We ran PBE+D3(BJ) on hexagonal AlGa3B4N4P4 in P-6m2 (lattice fixed to that of AlGa3B4N4As4) and found that its average nearest-neighbor distance is 1.888 Å and its average distance from the P site to its 3 nearest neighbors is 1.895 Å.
When hexagonal Co2Al5 in P6_3/mmc (+2.4% biaxial strain in (0001), no Poisson relaxation) is calculated with DFT (PBEsol), the average nearest-neighbor distance is 2.409 Å, the shortest bond length from Al to its first coordination sphere is 2.363 Å and the longest Al–neighbour distance in the first coordination sphere is 3.163 Å.
When hexagonal GaP in P6_3mc (lattice fixed to that of InP) is calculated with DFT (PBE), the average nearest-neighbor distance is 2.577 Å and the average distance from the Ga site to its 4 nearest neighbors is 2.581 Å.
When monoclinic Ta3VO10 in Pm (+2% [100] uniaxial strain, lateral dimensions fixed) is calculated with r2SCAN meta-GGA, the average nearest-neighbor distance is 1.838 Å, the shortest bond length from V to its first coordination sphere is 1.600 Å and the longest V–neighbour distance in the first coordination sphere is 1.758 Å.
We ran r2SCAN meta-GGA on a free-standing 2D crystal of Mn2AsPS6 (ε_biax = +6% in plane) and found that its average nearest-neighbor distance is 2.282 Å, its distance between the outermost atomic planes is 2.945 Å, its shortest bond length from Mn to its first coordination sphere is 2.453 Å and its longest Mn–neighbour distance in the first coordination sphere is 2.735 Å.
We ran r2SCAN meta-GGA on a free-standing 2D crystal of MoW3Se8 (ε_biax = +2% in plane) and found that its average nearest-neighbor distance is 2.548 Å, its distance between the outermost atomic planes is 3.277 Å, its shortest bond length from Se to its first coordination sphere is 2.546 Å and its longest Se–neighbour distance in the first coordination sphere is 2.554 Å.
We ran DFT (PBEsol) on trigonal MnNiSbI in P3m1 (lattice fixed to that of FeNiSbI) and found that its average nearest-neighbor distance is 2.580 Å and its average distance from the Mn site to its 8 nearest neighbors is 2.650 Å.
We ran DFT (PBE) on a free-standing 2D crystal of CuMgO2 (lattice fixed to that of SnMgO2) and found that its average nearest-neighbor distance is 1.965 Å, its distance between the outermost atomic planes is 5.923 Å and its average distance from the Cu site to its 4 nearest neighbors is 2.151 Å.
We ran DFT-LDA on Si2GeSn in Cm (-3.6% uniaxial strain along [100], other dimensions held) and found that its average nearest-neighbor distance is 2.390 Å, its shortest bond length from Ge to its first coordination sphere is 2.398 Å and its longest Ge–neighbour distance in the first coordination sphere is 2.579 Å.
We ran DFT (PBEsol) on rhombohedral InGaAl2O6 in R3 (+1.5% biaxial strain in (0001), no Poisson relaxation) and found that its average nearest-neighbor distance is 1.936 Å, its shortest bond length from O to its first coordination sphere is 1.888 Å and its longest O–neighbour distance in the first coordination sphere is 2.157 Å.
When tetragonal Ga4Sb3Bi in P-4m2 (lattice fixed to that of Ga4As3Bi) is calculated with DFT (PBE), the average nearest-neighbor distance is 2.558 Å and the average distance from the Sb site to its 4 nearest neighbors is 2.552 Å.
When 4H-Ge (+2% biaxial strain in (0001), no Poisson relaxation) is calculated with DFT (PBEsol), the average nearest-neighbor distance is 2.486 Å, the shortest bond length from Ge to its first coordination sphere is 2.473 Å and the longest Ge–neighbour distance in the first coordination sphere is 2.500 Å.
When rhombohedral HfZr2SiO8 in R-3m (lattice fixed to that of HfZr2TiO8) is calculated with DFT (PBEsol), the average nearest-neighbor distance is 2.068 Å and the average distance from the Si site to its 8 nearest neighbors is 2.034 Å.
When monoclinic Cd4Se3Te in Cm (+1.12% shear deformation between [010] and [100]) is calculated with r2SCAN meta-GGA, the average nearest-neighbor distance is 2.676 Å, the shortest bond length from Cd to its first coordination sphere is 2.646 Å and the longest Cd–neighbour distance in the first coordination sphere is 2.826 Å.
When InAl2Sb2As in P3m1 (on the lattice of GaAl2Sb2As) is calculated with DFT (PBEsol), the average nearest-neighbor distance is 2.541 Å and the average distance from the In site to its 4 nearest neighbors is 2.638 Å.
When InN in F-43m (-2.4% biaxial strain in the (001) plane, other dimensions held) is calculated with DFT (PBEsol), the average nearest-neighbor distance is 2.122 Å, the shortest bond length from N to its first coordination sphere is 2.122 Å and the longest N–neighbour distance in the first coordination sphere is 2.122 Å.